Calculated properties

CdMg3S3Te (space group P3m1), +1% biaxial strain in the (0001) plane
functional: DFT-LDA
electron band mass: 0.18 m_0

GeSi2N4 (space group Pm), -0.8% biaxial strain parallel to (100)
functional: PBE+D3(BJ)
electron band mass: 0.47 m_0

AlNbO4 (space group P21)
functional: GGA-PBE
electron band mass: 2.59 m_0

Sn2CaSrO6 (space group Fm-3m), under an applied pressure of 2.5 GPa
functional: PBE+D3
electron band mass: 0.17 m_0

ZrHf3O8 (space group I-42m)
functional: GGA-PBE
electron band mass: 0.86 m_0

Sr3SO6, 2D sheet
functional: GLLB-SC
electron band mass: 0.63 m_0

NaLaTi2O6 (space group P4/mmm)
functional: GGA-PBE
remark: doubtful
electron band mass: 0.64 m_0

BaCaZr2O6 (space group Cmmm)
functional: r2SCAN+rVV10
electron band mass: 0.53 m_0

GaScN2 (space group P3m1), ε_biax = +4.5% in the (11-20) plane, all other strains zero
functional: WC
electron band mass: 0.19 m_0

rubidium cadmium bromide (space group Pm-3m)
functional: r²SCAN
electron band mass: 0.19 m_0

AlGa2N3 (space group Cc)
functional: TASK
electron band mass: 0.24 m_0

AlInN2 (space group Cm), +2.4% uniaxial deformation along [010]
functional: LAK
electron band mass: 0.22 m_0

In8P3As5 (space group Amm2)
functional: SCAN
remark: doubtful: the gap is so narrow that the bands may be inverted
electron band mass: 0.02 m_0

ScLiAg2Cl6 (space group Fm-3m), under an applied pressure of 3 GPa
functional: r²SCAN
electron band mass: 0.37 m_0

K2Te (space group Fm-3m)
functional: GGA-PBE
electron band mass: 0.30 m_0

metatelluric acid (space group P212121), lattice parameters set to H2SeO4 values
functional: DFT-LDA
electron band mass: 0.58 m_0